Calculated properties

CaSnN2 (Fd-3m), face: (1 0 0) by a search for surface states (r²SCAN) -> theoretical total extent of surface states into the band gap 0.52 eV, theoretical in-gap extent of occupied surface states above the bulk VBM 0.24 eV, theoretical intrusion of empty surface bands into the bulk gap 0.29 eV